Calculated properties

Formula & Space group & Case & Theory & Remark & Result \\
\hline
CoNiSi4 & Pmmn, No. 59 & Ga at the Si position (Ga(Si)) (10-fold site), 1 in 16 & DFT-PBE & - & mean density of states in a window of roughly ±0.4 eV centred on EF 0.230 states/eV per atom \\
WNbS2Se2 & P3m1, No. 156 & N at the Se position (N(Se)) (next to 3 Nb), 1 in 8 & GFN1-xTB (tight binding) & - & mean density of states in a window of roughly ±0.4 eV centred on EF 0.496 states/eV per atom \\
tetragonal ZrAl3 & - & Ta at the Zr position (Ta(Zr)), 10% Ta & DFT-PBE & - & mean density of states in a window of roughly ±0.4 eV centred on EF 0.272 states/eV per atom \\
TiWCP & P-6m2 & neutral P vacancy (next to 6 Ti), 32-atom cell & DFT-PBEsol & - & mean density of states in a window of roughly ±0.4 eV centred on EF 0.453 states/eV per atom \\
Mg3Al & P6_3/mmc, No. 194 & - & DFT-PBEsol & doubtful & mean density of states in a window of roughly ±0.4 eV centred on EF 0.445 states/eV per atom; ΔE_mix vs. P63/mmc Mg and P63/mmc Al 7.398 meV atom⁻¹ \\
ReTe2 & Pa-3, No. 205 & Bi at the Te position (Bi(Te)), 12.5% Bi & r²SCAN+rVV10 & - & mean density of states in a window of roughly ±0.4 eV centred on EF 0.860 states/eV per atom \\
WN & P6_3/mmc, No. 194 & Bi at the W position (Bi(W)) (site 1 of 2), 25% Bi & RPBE & - & mean density of states in a window of roughly ±0.4 eV centred on EF 0.383 states/eV per atom \\
α-Sn & Fd-3m, No. 227 & - & PBE+D3(BJ) & - & mean density of states in a window of roughly ±0.4 eV centred on EF 0.083 states/eV per atom \\
Cr3Si-type Nb3Al & - & neutral vacancy on the Al sublattice (V(Al)), 32-atom cell & DFT (r2SCAN) & - & mean density of states in a window of roughly ±0.4 eV centred on EF 1.211 states/eV per atom \\
CaNi2Si2 & I4/mmm, No. 139 & neutral vacancy on the Ni sublattice (V(Ni)), 25-atom cell & DFT-PBE & - & mean density of states in a window of roughly ±0.4 eV centred on EF 0.587 states/eV per atom \\
ordered MoTaS3.5Se0.5 & P3m1, No. 156 & - & rev-vdW-DF2 & doubtful & mean density of states in a window of roughly ±0.4 eV centred on EF 0.336 states/eV per atom \\
ordered Hf0.2Ti0.8Se2 & P-3m1, No. 164 & - & PBE+D3(BJ) & - & mean density of states in a window of roughly ±0.4 eV centred on EF 0.297 states/eV per atom \\
Li2Ga2TaVS8 & C2/m, No. 12 & - & DFT-PBEsol & - & mean density of states in a window of roughly ±0.4 eV centred on EF 0.296 states/eV per atom; spin polarization near EF 63.45 %; highest spin magnetic moment among all atomic sites 1.472 μ_B \\
B32 LiZn & - & Cd at the Zn position (Cd(Zn)), 1 in 16 & DFT (LDA) & - & mean density of states in a window of roughly ±0.4 eV centred on EF 0.290 states/eV per atom \\
MoSiC2 & P3m1, No. 156 & P at the C position (P(C)) (site 4 of 6), 1 in 24 & DFT (r2SCAN) & - & mean density of states in a window of roughly ±0.4 eV centred on EF 0.423 states/eV per atom \\
Ta3CrSe8 & - & As at the Se position (As(Se)) (site 3 of 4) in a sheet, 1 in 24 & DFT-PBEsol & - & mean density of states in a window of roughly ±0.4 eV centred on EF 0.315 states/eV per atom; spin polarization near EF -21.73 %; highest spin magnetic moment among all atomic sites 1.851 μ_B \\
B1 LuS & - & - & DFT-PBE & - & mean density of states in a window of roughly ±0.4 eV centred on EF 0.409 states/eV per atom \\
Ga2AlN2P & P3m1 & C substituting for N (site 4 of 4), 1 in 12 & DFT (r2SCAN) & - & mean density of states in a window of roughly ±0.4 eV centred on EF 0.057 states/eV per atom \\
MoNbSe4 & P-6m2 & - & DFT-PBE & - & mean density of states in a window of roughly ±0.4 eV centred on EF 0.398 states/eV per atom \\
PdNiGeSi & P21/m & neutral Ge vacancy, 32-atom cell & DFT (r2SCAN) & - & mean density of states in a window of roughly ±0.4 eV centred on EF 0.322 states/eV per atom \\
hcp Au & P6_3/mmc, No. 194 & substitutional In impurity (In(Au)), 1 in 36 & DFT-PBE & - & mean density of states in a window of roughly ±0.4 eV centred on EF 0.290 states/eV per atom \\
TaS2 & R-3m, No. 166 & neutral vacancy on the S sublattice (V(S)) (site 1 of 2), 24-atom cell & vdW-DF-C09 & - & mean density of states in a window of roughly ±0.4 eV centred on EF 0.454 states/eV per atom \\
Mg3Sc & Pm-3m, No. 221 & - & DFT-PBEsol & - & mean density of states in a window of roughly ±0.4 eV centred on EF 0.871 states/eV per atom \\
CoAl & P6_3/mmc, No. 194 & - & DFT-PBE & - & mean density of states in a window of roughly ±0.4 eV centred on EF 0.857 states/eV per atom; spin polarization near EF -29.73 %; highest spin magnetic moment among all atomic sites 0.627 μ_B \\
Ti5Ge3 & P63/mcm & neutral O interstitial, 32-atom cell & MS2 & - & mean density of states in a window of roughly ±0.4 eV centred on EF 0.635 states/eV per atom \\
A15 Nb3Ga & - & Al at the Ga position (Al(Ga)), 25% Al & DFT (LDA) & - & mean density of states in a window of roughly ±0.4 eV centred on EF 1.287 states/eV per atom \\
PtSeTe & P3m1, No. 156 & - & RPBE & - & mean density of states in a window of roughly ±0.4 eV centred on EF 0.332 states/eV per atom \\
hexagonal Laves phase ZrOs2 & - & Sc at the Zr position (Sc(Zr)), 1 in 12 & r²SCAN+SOC & - & mean density of states in a window of roughly ±0.4 eV centred on EF 0.843 states/eV per atom \\
Hf3O & R-3c, No. 167 & - & DFT (r2SCAN) & - & mean density of states in a window of roughly ±0.4 eV centred on EF 0.387 states/eV per atom \\
TaWS4 & P-6m2, No. 187 & P at the S position (P(S)) (next to 3 Ta), 1 in 16 & PBE+D3(BJ) & - & mean density of states in a window of roughly ±0.4 eV centred on EF 0.350 states/eV per atom \\
HfZrTiN3 & Imm2, No. 44 & - & DFT-PBE & - & mean density of states in a window of roughly ±0.4 eV centred on EF 0.404 states/eV per atom \\
SnSi4C3Ge2 & Cm, No. 8 & B at the C position (B(C)) (site 1 of 3), 16.7% B & DFT-PBE & - & mean density of states in a window of roughly ±0.4 eV centred on EF 0.190 states/eV per atom \\